Computed values

Task: estimate the HSE06+D3(BJ) result for ZrSnSSe₃ [Cm, No. 8].
Answer: volume per atom 24 Å³/atom

Task: estimate the GGA-PBEsol result for Ni₂AuZn intermetallic [P4/mmm, No. 123] (under 5 GPa pressure).
Answer: volume per atom 12 Å³/atom

Q: What does HSE give for the scandium platinum antimonide ScPt₅Sb [P4/mmm, No. 123] (uniaxial strain ∥ [100]: +3.6%)?
A: The volume per atom is 17 Å³/atom.

Q: What does r²SCAN give for H8Co3P2O12 [P21/c]?
A: The volume per atom is 9 Å³/atom.